elemental silicon, Ga_Si-Al_Si pair, charge -1, spin 1/2, about C3v symmetry, nucleus: Si with 4 Si at 2.35 to 2.36 Å, 5.83 Å from the atom with the most spin, mean of 3 alike by HSE06 hybrid DFT (remark: the isotropic part lacks core polarization) -> ²⁹Si principal hyperfine coupling constant (smallest in magnitude) -7.33 MHz, intermediate-magnitude principal value of the ²⁹Si hyperfine tensor -7.65 MHz, largest-magnitude principal component of A(²⁹Si) -12.7 MHz
the gas-phase ion-pair formation e⁻ + ScF2 → ScF⁺ + F⁻ + e⁻ by CCSD(T)//ωB97X-D3(BJ) (remark: not checked against measurements) -> thermochemical threshold at 0 K 9.87 eV
EtSH adsorbed on bare Si0.5Ge0.5(100), with buckled dimers (p(2×2)), non-dissociative adsorption, θ = 0.82 nm⁻² by r²SCAN+rVV10 (remark: one random arrangement of the alloy) -> surface distortion energy 0.19 eV, molecular deformation energy on adsorption 0.03 eV, interaction energy between the distorted adsorbate and distorted surface -1.63 eV, non-local dispersion part of the adsorption energy -0.28 eV
amorphous InGaZnO4 with 6.9 OH per nm², In atom (bonded to 3 C, and to O of the surface) of intact adsorbed InEt3, coverage 0.86 per nm² by r²SCAN on r²SCAN+rVV10 geometries (remark: one small patch, and a learned potential made the glass; the surface is metastable, as it has a lower form) -> net Bader charge of the indium atom in the ground state 1.25 e, final-state partial charge on In from Bader analysis, including the charge of the core hole 1.60 e, adsorbate Bader electron gain in the core-hole state (overstates charge transfer) 0.12
splitting of the silicon–hydrogen bond of Si(GeH3)(SiH3)2–H (a cluster mimicking SiGe) by solvent water, associative reaction in pure water with 3 more waters included explicitly by PBE0-D3(BJ)/SMD//B3LYP-D4 (remark: this method missed its lab check) -> relative Gibbs energy of the pre-reactive complex (25 °C, separated reactants as zero) 22.4 kJ mol⁻¹, ΔG(INT) vs. separated reactants (adduct, 25 °C) 111.8 kJ mol⁻¹, Gibbs free energy of TS2 (Si–H cleavage and 2 H transfers) relative to the separated reactants at 25 °C 127.8 kJ mol⁻¹, relative Gibbs energy of the post-reaction complex (25 °C, separated reactants as zero) -16.4 kJ mol⁻¹
gas-phase dissociation SiEt(NMe2)3 → SiEt(NMe2)2 + NMe2 by PBE0-D3(BJ)//ωB97X-D3(BJ) (remark: not checked against measurements) -> bond dissociation energy D_0 3.93 eV
bare Mo(110), N atom (bonded to 2 H and C, and to Mo of the surface) of intact adsorbed aniline, coverage 0.89 per nm² by r²SCAN+rVV10 -> bond length d(N-H) 1.01 Å, bond length d(N-C) 1.44 Å, length of the N-Mo bond to the substrate 2.30 Å, z coordinate relative to the highest non-hydrogen atom of the slab without adsorbate 2.3 Å
O vacancy with 2 added H atoms near the amorphous Al2O3/amorphous InGaZn4O7 interface, 0.4 Å deep in a-Al2O3, measured from interface 2 by r2SCAN meta-GGA (remark: one site in one model; a nearby site is lower; a lower state of another sort isn't counted; includes a wider rearrangement of the stack; an unsure charge correction; a lower structure may be missing; the passivant doesn't stay bonded at the defect; not checked against measurements) -> E_bind(2 H) referenced to free atoms, positive for binding, at E_F = E_V of a-InGaZn4O7 8.06 eV, total energy gain from adding 2 free H atoms, with the Fermi level in the middle of the gap of amorphous InGaZn4O7 6.73 eV, binding energy of 2 H relative to free atoms (positive = bound), with the Fermi level at the conduction band minimum of amorphous InGaZn4O7 5.41 eV
aniline adsorbed on amorphous SiO2 with 4.1 Si-CH3 per nm², coverage 0.69 per nm², intact by CCSD(T)-corrected RPA+rSE//r²SCAN+rVV10 (remark: not checked against measurements; the cluster correction is less sure than usual; one small patch, and a learned potential made the glass) -> E_slab+ads − E_slab − E_ads,free -0.72 eV
CH3NC(CH3)(O)NCH3 adsorbed on Ru(10-11) by RPBE//rev-vdW-DF2 (remark: the same calculation in rev-vdW-DF2 missed its lab check) -> E_f (vs. CH4(g), NH3(g), H2O(g), H2(g)) 5.44 eV
amorphous-phase In2O3, metal with a share of the trapped electrons at an O vacancy holding one H (charge -1; with two electrons trapped on metals) by r2SCAN meta-GGA (remark: such values missed their lab check, which had only other elements; a learned potential made the glass; most sites may ionize in a larger cell; some sites include a lasting rearrangement of the glass; most sites are probably less stable than at charge +1) -> mean absolute ¹¹⁵In NQCC (C_Q) for 5 sites occupied by In 241 MHz, magnitude of the ¹¹⁵In NQCC C_Q, lowest of 5 In-occupied sites 157 MHz, highest absolute value of C_Q(¹¹⁵In) across 5 sites occupied by indium 376 MHz, 1σ spread in the magnitude of C_Q(¹¹⁵In) across 5 In sites 82 MHz
aqueous cleavage of the Zn-O bond of Zn(OH)(H2O)2-OGa(OH)2(H2O) (a cluster model of an oxide of In, Ga, Zn or Sn, such as IGZO or ITO) by acid hydrolysis with H3O⁺, with 3 extra water molecules treated explicitly, 1 mol L⁻¹ etchant, via hydrolysis by ωB97M-V/SMD//B3LYP-D4 (remark: this method missed its lab check; the metal has fewer neighbors than in many solids, so may react far more easily than its film; the metal may hold too few waters; ωB97M-V's barriers on metals are below measured ones; forms with a further bridge, which can be much lower, were left out) -> gas-phase electronic term ΔE‡_gas of the Gibbs energy of activation at 25 °C 43.8 kJ mol⁻¹, solvation part of ΔG_act (continuum model, T = 25 °C) -18.9 kJ mol⁻¹, vibrational zero-point term in the activation Gibbs energy at T = 25 °C -4.5 kJ mol⁻¹, thermal contribution to the activation enthalpy (excluding zero-point energy) at 25 °C -1.9 kJ mol⁻¹, −TΔS‡ at 25 °C 2.5 kJ mol⁻¹
vacuum-separated ZrO2 (011) slab containing 8 cation planes and constructed from the non-centrosymmetric orthorhombic structure (space group Pca2_1), c as polar axis, both surfaces F-substituted, each with 1 × (2 F for one O) per 38 Å², P+ and P− faces as cut by r²SCAN+rVV10 (remark: not checked against measurements; the film left that phase as it relaxed, and what it became depends on the search) -> average Bader charge per cation in cation layer 7 from the P+ surface 2.69 e, average Bader charge per cation in cation layer 8 from the P+ surface 2.66 e
initially bare a-Al2O3 with 2.7 HCl adsorbed per nm², removal of one surface atom as H2O(g), 1.11 nm² surface cell by rev-vdW-DF2//r²SCAN+rVV10 (remark: not checked against measurements; a rebuilt layer, which a real surface needn't reach; an upper bound; one patch of a glass that a learned potential made) -> removal energy of the most easily removed site found, with surface species providing any ligands 2.29 eV
amorphous In-Ga-Zn oxide (In:Ga:Zn = 1:3:6), O atom (of a hydroxyl; neighbours Zn at 2.08 Å (which has 5 O), Zn at 2.15 Å (5 O), In at 2.32 Å (6 O); H at 0.966 Å; 0.97 Å from the defect) at interstitial H (charge +1; as a hydroxyl; nearest metals Zn at 2.5 Å, Zn at 2.5 Å, Zn at 2.5 Å, In at 2.6 Å and Zn at 3.1 Å) by LAK ΔSCF on r²SCAN geometries (remark: a learned potential made the glass; without the cell's charged background, about 0.2 eV higher per unit of positive charge) -> O 1s core-level binding energy shift relative to the O average in the defect-free film 1.36 eV
single Cu atom on free-standing graphene with a divacancy co-doped by N and O alternating over its 4 rim sites by rev-vdW-DF2 on r²SCAN+rVV10 geometries (remark: not checked against measurements; leaving the opening costs more) -> trans-sheet penetration energy barrier measured from the as-landed position 0.04 eV